Computed values

When tetragonal Cu2InGaTe4 (No. 82) is calculated with r²SCAN+D3(BJ), the lowest Γ-point phonon frequency excluding acoustic modes (imaginary reported as negative) is 37.02 cm^-1.
We ran MACE-MPA-0 (machine-learned potential) on K2HgSiS3Se (Cm) and found that its lowest Γ-point phonon frequency excluding acoustic modes (imaginary reported as negative) is 38.25 cm^-1.
We ran PBEsol+SOC on orthorhombic Ti3WO8 (No. 71) and found that its D(E) averaged from about 0.4 eV below to about 0.4 eV above EF is 0.521 states/eV per atom, its maximum atom-resolved spin moment is 0.382 μB and its largest single-atom μ_orb (magnitude) is 0.084 μB.
When monoclinic CaZnP (No. 12) (ε_[010] = +1%, uniaxial) is calculated with HSE06, the first-shell Ca bond distance (max.) is 3.255 Å and the ⟨ε⊥⟩ is -0.272 %.
When cubic ZrRuCoAl (No. 216) is calculated with RPA@PBEsol (remark: doubtful: it includes the strain energy of another functional's geometry), the formation energy per atom is -0.61 eV atom⁻¹.
When Ba6S5Te (C2/m) (+2.25% shear strain between [001] and [010]) is calculated with r²SCAN, the computed energy gap is 2.31 eV.
When tetragonal AgAuAl2Se4 (No. 82) is calculated with r²SCAN, the V/N is 24.4 A^3/atom.
When tetragonal Mo2Si (No. 140) is calculated with LDA, the D(E) averaged from about 0.4 eV below to about 0.4 eV above EF is 0.731 states/eV per atom.
When orthorhombic PtSi (Pnma) (+6.75% shear strain between [010] and [100]) is calculated with HSE06, the D(E) averaged from about 0.2 eV below to about 0.2 eV above EF is 0.188 states/eV per atom, the strain-induced change in total energy is 12.78 meV atom⁻¹ and the shear stress is 4.112 GPa.
We ran MACE-MPA-0 (machine-learned potential) on BaSnN (P42/mmc) and found that its V/N is 24.5 A^3/atom.
When monoclinic ZrTe2S (No. 11) is calculated with LDA, the D(E) averaged from about 0.2 eV below to about 0.2 eV above EF is 0.206 states/eV per atom.
When AgZn2Ga (R3m) is calculated with N12, the formation energy per atom is -0.04 eV atom⁻¹.
When hexagonal CuAg (No. 187) is calculated with optB88-vdW (remark: without LO-TO splitting), the highest optical phonon frequency at Γ is 216 cm^-1.
When orthorhombic Cu2SiS3 (No. 44) is calculated with PET-OMat-S (machine-learned potential) (remark: without LO-TO splitting), the highest optical phonon frequency at Γ is 534 cm^-1.
When LaGeAl3 (I4mm) is calculated with PBEsol+D3(BJ), the D(E) averaged from about 0.2 eV below to about 0.2 eV above EF is 0.349 states/eV per atom.
When monoclinic Ta2WCN2 (No. 6) is calculated with MS-PBEl, the V/N is 11.3 A^3/atom.